monoclinic SnSiS4 (space group C2) | RPBE (remark: doubtful) | direction-averaged hole mass mh (harmonic mean): 1.550 m0
hexagonal BiBaLi (space group P-6m2) | PBE+D3 | direction-averaged hole mass mh (harmonic mean): 0.083 m0
monoclinic GaAl3Cd2S8 (space group C2), +4.5% equibiaxial strain in (010), other strain components zero | r2SCAN (remark: doubtful) | direction-averaged hole mass mh (harmonic mean): 1.259 m0
ScCu2GaO4 (space group P-3m1), at 6 GPa | PBEsol (remark: doubtful) | direction-averaged hole mass mh (harmonic mean): 0.958 m0
monoclinic Ga4InAlAs6 (space group Cm), ε_biax = +1.2% in the (001) plane | PBEsol | direction-averaged hole mass mh (harmonic mean): 0.070 m0 | strain energy: 3.120 meV/atom | mean in-plane stress σ∥ (positive = tensile): 1.730 GPa
Zr2SiGeO8 (space group Cm) | PBEsol (remark: doubtful) | direction-averaged hole mass mh (harmonic mean): 8.631 m0
monoclinic SnSi5Ge6 (space group Pm) | r2SCAN | direction-averaged hole mass mh (harmonic mean): 0.143 m0
TiSiO4 (space group F-43m), +1.2% shear strain between [110] and [001] | r2SCAN (remark: doubtful) | direction-averaged hole mass mh (harmonic mean): 1.661 m0
tetragonal Tl2FBr (space group P4/mmm) | PBEsol | direction-averaged hole mass mh (harmonic mean): 0.297 m0 | GH: 7.42 GPa | Hill Young's modulus EH: 20.16 GPa | elastic stiffness coefficient c11: 34.11 GPa | elastic stiffness coefficient c12: 26.29 GPa
ZnCdIn4Se8 (space group C2), +1% uniaxial strain along [001] | LDA | direction-averaged hole mass mh (harmonic mean): 0.253 m0
trigonal ZrSi5C6 (space group P3m1) | PBE (remark: doubtful) | direction-averaged hole mass mh (harmonic mean): 0.544 m0
monoclinic Al2PAs (space group Cc) | PBEsol | direction-averaged hole mass mh (harmonic mean): 0.314 m0 | relative energy E_rel (reference: Cm ordering): 0.000 meV/atom
trigonal ZnMg2O3 (space group P-3m1), ε_biax = -0.5% in the (11-20) plane | PBEsol+D3 | direction-averaged hole mass mh (harmonic mean): 1.068 m0
tetragonal Al2ScLaO6 (space group I-42m) | r2SCAN | direction-averaged hole mass mh (harmonic mean): 1.065 m0
Pb3SO6, two-dimensional crystal | LDA | direction-averaged hole mass mh (harmonic mean): 1.208 m0
Mo3WSSe7, two-dimensional crystal, biaxial in-plane strain ε = -1% | PBE | direction-averaged hole mass mh (harmonic mean): 0.605 m0 | strain energy: 2.968 meV/atom | avg. in-plane σ2D (tension > 0): -1.446 N/m